First-principles data

r2SCAN meta-GGA run on SiO2 (P41212, #92), tetragonal α-cristobalite, [100] shear on (011) planes, relaxed in all other stresses (remark: past the first instability in r2SCAN) finished: length of the most stretched Si–O bond at 49% shear strain = 1.664 angstrom, length of the most stretched Si–O bond at 50.7% shear strain = 1.667 angstrom, length of the most stretched Si–O bond at 52.5% shear strain = 1.670 angstrom, length of the most stretched Si–O bond at 56% shear strain = 1.692 angstrom
r2SCAN meta-GGA run on Si2N2O (Cmc21), sinoite structure, axes c < b < a, in tension along [100], other stresses relaxed finished: d(Si–O) of the most stretched bond at tensile strain ε = 27.5% = 1.853 angstrom